DFT results

| formula | symmetry | case | functional | remark | result |
|---|---|---|---|---|---|
| Zr6TiGeO16 | C2 | -3.6% biaxial strain parallel to (001) | r2SCAN | doubtful | total energy per atom referenced to zero strain 24.55 meV atom⁻¹ |
| Rb5Cl3Br2 | Immm | -0.5% biaxial strain parallel to (001) | PBEsol | - | total energy per atom referenced to zero strain 0.319 meV atom⁻¹; mean biaxial stress (tension positive) -0.140 GPa |
| CaSnO3 | R-3 | +1% uniaxial strain along [0001] | rigid-ion Morse (force field) | - | total energy per atom referenced to zero strain 0.591 meV atom⁻¹; uniaxial stress (+ tensile, − compressive) 1.399 GPa |
| HfPt3Si4 | Pm | +2.4% [100] uniaxial strain | PET-MAD-S 1.6 (machine-learned potential) | - | total energy per atom referenced to zero strain 4.343 meV atom⁻¹; uniaxial stress (+ tensile, − compressive) 3.505 GPa |
| Sc5Al2P7 | C2/m | +1% biaxial strain parallel to (010) | PET-OMAD-S (machine-learned potential) | - | total energy per atom referenced to zero strain 2.662 meV atom⁻¹; mean biaxial stress (tension positive) 2.357 GPa |
| TiSnSe4 | - | two-dimensional structure, biaxially strained in plane by +1.2% | PBE | - | total energy per atom referenced to zero strain 2.151 meV atom⁻¹; average in-plane stress (tensile positive) 0.828 N/m |
| SnGeTe2 | Pmn21 | -0.75% biaxial strain parallel to (010) | rVV10 | - | total energy per atom referenced to zero strain 0.865 meV atom⁻¹; mean biaxial stress (tension positive) -0.555 GPa |
| In5Al2N7 | C2 | +1.6% biaxial strain parallel to (001) | PET-OMat-S (machine-learned potential) | - | total energy per atom referenced to zero strain 4.937 meV atom⁻¹; mean biaxial stress (tension positive) 3.385 GPa |
| Al3NPAs | P3m1 | +2.4% [0001] uniaxial strain | LDA | - | total energy per atom referenced to zero strain 4.971 meV atom⁻¹; uniaxial stress (+ tensile, − compressive) 3.895 GPa |
| GaAlN2 | P3m1 | under uniaxial strain of -2.25% in the [0001] direction, other dimensions fixed | PBE | - | total energy per atom referenced to zero strain 6.675 meV atom⁻¹; uniaxial stress (+ tensile, − compressive) -8.407 GPa |
| SiGe | P63/mmc | +2.4% [11-20] uniaxial strain | LDA | - | total energy per atom referenced to zero strain 5.397 meV atom⁻¹; uniaxial stress (+ tensile, − compressive) 3.398 GPa |
| Cd3HgSTe3 | Pm | +1% biaxial strain parallel to (100) | Stillinger-Weber (force field) | - | total energy per atom referenced to zero strain 1.685 meV atom⁻¹; mean biaxial stress (tension positive) 0.856 GPa |
| SrPbTi2O6 | P4/mmm | -0.5% biaxial strain parallel to (001) | MACE-MPA-0 (machine-learned potential) | - | total energy per atom referenced to zero strain 0.638 meV atom⁻¹; mean biaxial stress (tension positive) -1.668 GPa |
| ScAlO3 | R3c | -1.6% biaxial strain parallel to (0001) | PET-OMat-S (machine-learned potential) | - | total energy per atom referenced to zero strain 7.351 meV atom⁻¹; mean biaxial stress (tension positive) -7.626 GPa |
| GaAl7As4Sb4 | Cm | under biaxial strain of +3% in the (100) plane, other dimensions fixed | PET-MAD-S 1.6 (machine-learned potential) | - | total energy per atom referenced to zero strain 20.14 meV atom⁻¹; mean biaxial stress (tension positive) 3.907 GPa |
| PtPd2NiSi4 | Pm | +3% [010] uniaxial strain | PBEsol | doubtful | total energy per atom referenced to zero strain 3.959 meV atom⁻¹ |